r²SCAN+rVV10 on r²SCAN geometries predicts that brittle cleavage along a (111) sheet of Sn solutes occupying Ge lattice sites in Ge (germanium) in Fd3̄m, No. 227 (Sn coverage 1.79 atoms nm⁻² or 1 per 4 primitive 1×1 cells, no net cell charge, cleavage through a 2.46 Å interlayer gap) (remark: not checked against measurements; less certain, as the guest may lift the face's reconstruction) has a change in relaxed work of separation per Sn atom (bulk-to-surface segregation energy, negative if embrittling) of -0.42 eV, a relative change in relaxed cleavage energy compared with the pristine crystal of -4.6 % and an energy per unit cross-sectional area to cleave into two relaxed surfaces of 2.47 J/m^2.